| compound | space group | case | theory | remark | result |
|---|---|---|---|---|---|
| ZrVW2 | P4/mmm | on the lattice of NbVW2 | r2SCAN | - | basal-plane ρλ 4.949 10⁻¹⁶ Ω m²; ρλ product along [001] 5.553 10⁻¹⁶ Ω m² |
| W<sub>2</sub>Si | P-3m1 | cell parameters taken from W<sub>2</sub>Al | PBEsol | - | basal-plane ρλ 7.151 10⁻¹⁶ Ω m²; ρλ product along [001] 5.401 10⁻¹⁶ Ω m² |
| VWTaC<sub>3</sub> | R3 | - | PBEsol | - | basal-plane ρλ 7.448 10⁻¹⁶ Ω m²; ρλ product along [001] 9.339 10⁻¹⁶ Ω m²; Voigt-Reuss-Hill Poisson ratio ν<sub>VRH</sub> 0.275; polycrystalline longitudinal sound velocity 6.830 km s⁻¹; transverse wave speed c<sub>T</sub> in a polycrystalline solid 3.807 km s⁻¹; Debye temperature (elastic) 581.0 K |
| yttrium monocarbide (YC) | R-3m | - | PBEsol | - | basal-plane ρλ 8.771 10⁻¹⁶ Ω m²; ρλ product along [001] 74.35 10⁻¹⁶ Ω m² |
| SrMgInZn | R3m | - | r2SCAN | - | basal-plane ρλ 16.93 10⁻¹⁶ Ω m²; ρλ product along [001] 23.50 10⁻¹⁶ Ω m² |
| Sn<sub>2</sub>Sr | P-3m1 | - | PBEsol | - | basal-plane ρλ 71.66 10⁻¹⁶ Ω m²; Voigt-Reuss-Hill Poisson ratio ν<sub>VRH</sub> 0.286; polycrystalline longitudinal sound velocity 3.343 km s⁻¹; transverse wave speed c<sub>T</sub> in a polycrystalline solid 1.830 km s⁻¹; Debye temperature (elastic) 191.5 K |
| ZrHfO | P3m1 | - | r2SCAN | - | basal-plane ρλ 24.54 10⁻¹⁶ Ω m²; ρλ product along [001] 12.65 10⁻¹⁶ Ω m² |
| RuHf<sub>2</sub>Zr | P4mm | - | r2SCAN | - | basal-plane ρλ 9.041 10⁻¹⁶ Ω m²; ρλ product along [001] 15.80 10⁻¹⁶ Ω m² |
| PdRhTa<sub>2</sub> | P4/mmm | - | r2SCAN | - | basal-plane ρλ 6.951 10⁻¹⁶ Ω m²; ρλ product along [001] 8.043 10⁻¹⁶ Ω m² |
| NiAs-type palladium monotelluride | - | - | PBEsol | - | basal-plane ρλ 11.82 10⁻¹⁶ Ω m²; ρλ product along [001] 6.566 10⁻¹⁶ Ω m² |
| RuTa<sub>2</sub>Zr | P4mm | - | r2SCAN | - | basal-plane ρλ 7.595 10⁻¹⁶ Ω m²; ρλ product along [001] 16.44 10⁻¹⁶ Ω m² |
| Mo2SnN | R3m | - | r2SCAN | - | basal-plane ρλ 10.60 10⁻¹⁶ Ω m² |
| InSc<sub>2</sub>S | R-3m | - | r2SCAN | - | basal-plane ρλ 15.53 10⁻¹⁶ Ω m²; ρλ product along [001] 22.42 10⁻¹⁶ Ω m² |
| ZnAgCa<sub>4</sub> | P4/mmm | - | PBEsol | - | basal-plane ρλ 14.58 10⁻¹⁶ Ω m²; ρλ product along [001] 14.74 10⁻¹⁶ Ω m²; Voigt-Reuss-Hill Poisson ratio ν<sub>VRH</sub> 0.254; polycrystalline longitudinal sound velocity 3.962 km s⁻¹; transverse wave speed c<sub>T</sub> in a polycrystalline solid 2.276 km s⁻¹; Debye temperature (elastic) 244.3 K |
| PdGe | P4/nmm | - | r2SCAN | - | basal-plane ρλ 18.43 10⁻¹⁶ Ω m²; ρλ product along [001] 14.03 10⁻¹⁶ Ω m² |
| MgZr2C | R-3m | - | PBEsol | - | basal-plane ρλ 22.57 10⁻¹⁶ Ω m²; ρλ product along [001] 46.73 10⁻¹⁶ Ω m²; Voigt-Reuss-Hill Poisson ratio ν<sub>VRH</sub> 0.230; polycrystalline longitudinal sound velocity 5.910 km s⁻¹; transverse wave speed c<sub>T</sub> in a polycrystalline solid 3.499 km s⁻¹; Debye temperature (elastic) 437.5 K |
| NbZr<sub>2</sub> | I4/mmm | - | BEEF-vdW | - | basal-plane ρλ 5.227 10⁻¹⁶ Ω m²; ρλ product along [001] 10.95 10⁻¹⁶ Ω m² |
| YCuZnAl | R3m | on the lattice of CaCuZnAl | PBEsol | - | basal-plane ρλ 12.29 10⁻¹⁶ Ω m²; ρλ product along [001] 18.47 10⁻¹⁶ Ω m² |
| RuTi<sub>3</sub> | P4/mmm | - | BEEF-vdW | - | basal-plane ρλ 7.085 10⁻¹⁶ Ω m²; ρλ product along [001] 11.34 10⁻¹⁶ Ω m²; E − E(Immm) 38.72 meV per atom |
| Zr2N | P-3m1 | - | r2SCAN | - | basal-plane ρλ 11.24 10⁻¹⁶ Ω m²; ρλ product along [001] 10.13 10⁻¹⁶ Ω m² |
| SnNiCu | P4/nmm | - | PBEsol | - | basal-plane ρλ 9.066 10⁻¹⁶ Ω m²; ρλ product along [001] 7.316 10⁻¹⁶ Ω m²; Voigt-Reuss-Hill Poisson ratio ν<sub>VRH</sub> 0.355; polycrystalline longitudinal sound velocity 4.460 km s⁻¹; transverse wave speed c<sub>T</sub> in a polycrystalline solid 2.116 km s⁻¹; Debye temperature (elastic) 289.0 K |
| La2AgCu | P4/mmm | - | r2SCAN | - | basal-plane ρλ 11.34 10⁻¹⁶ Ω m²; ρλ product along [001] 15.47 10⁻¹⁶ Ω m² |
| TiBe<sub>5</sub> | P6/mmm | - | PBEsol | - | basal-plane ρλ 15.81 10⁻¹⁶ Ω m²; ρλ product along [001] 21.63 10⁻¹⁶ Ω m²; Voigt-Reuss-Hill Poisson ratio ν<sub>VRH</sub> 0.110; polycrystalline longitudinal sound velocity 10.62 km s⁻¹; transverse wave speed c<sub>T</sub> in a polycrystalline solid 7.030 km s⁻¹; Debye temperature (elastic) 1090 K |
| CuPdSc<sub>2</sub> | P4/mmm | - | r2SCAN | - | basal-plane ρλ 7.847 10⁻¹⁶ Ω m²; ρλ product along [001] 9.611 10⁻¹⁶ Ω m² |
| GaIrV | I4mm | - | r2SCAN | - | basal-plane ρλ 13.63 10⁻¹⁶ Ω m²; ρλ product along [001] 7.920 10⁻¹⁶ Ω m² |
| TiZnIn2 | P4/mmm | - | r2SCAN | - | basal-plane ρλ 17.12 10⁻¹⁶ Ω m²; ρλ product along [001] 17.18 10⁻¹⁶ Ω m² |
| CuMoHf<sub>2</sub> | P4/mmm | cell parameters taken from Hf<sub>2</sub>MoPt | r2SCAN | - | basal-plane ρλ 8.470 10⁻¹⁶ Ω m²; ρλ product along [001] 9.654 10⁻¹⁶ Ω m² |
| Sc2OS | R-3m | - | PBEsol | - | basal-plane ρλ 47.38 10⁻¹⁶ Ω m²; Voigt-Reuss-Hill Poisson ratio ν<sub>VRH</sub> 0.243; polycrystalline longitudinal sound velocity 7.819 km s⁻¹; transverse wave speed c<sub>T</sub> in a polycrystalline solid 4.558 km s⁻¹; Debye temperature (elastic) 627.7 K |
| MoHf<sub>2</sub> | C2/m | - | PBEsol | doubtful: it relaxed to a cell whose proportions differ from the given one's by over 8% | basal-plane ρλ 6.113 10⁻¹⁶ Ω m²; ρλ product along [001] 10.11 10⁻¹⁶ Ω m² |
| Ga<sub>3</sub>AgSr | I4mm | - | PBEsol | - | basal-plane ρλ 11.25 10⁻¹⁶ Ω m²; ρλ product along [001] 15.72 10⁻¹⁶ Ω m²; Voigt-Reuss-Hill Poisson ratio ν<sub>VRH</sub> 0.291; polycrystalline longitudinal sound velocity 3.955 km s⁻¹; transverse wave speed c<sub>T</sub> in a polycrystalline solid 2.147 km s⁻¹; Debye temperature (elastic) 259.2 K |
| Lu<sub>2</sub>N | P-3m1 | cell parameters taken from Y<sub>2</sub>N | r2SCAN | - | basal-plane ρλ 14.18 10⁻¹⁶ Ω m²; ρλ product along [001] 17.25 10⁻¹⁶ Ω m² |
| Ir<sub>2</sub>BaBP | I4mm | - | PBEsol | - | basal-plane ρλ 33.86 10⁻¹⁶ Ω m²; ρλ product along [001] 26.08 10⁻¹⁶ Ω m²; Voigt-Reuss-Hill Poisson ratio ν<sub>VRH</sub> 0.243; polycrystalline longitudinal sound velocity 4.398 km s⁻¹; transverse wave speed c<sub>T</sub> in a polycrystalline solid 2.562 km s⁻¹; Debye temperature (elastic) 321.9 K |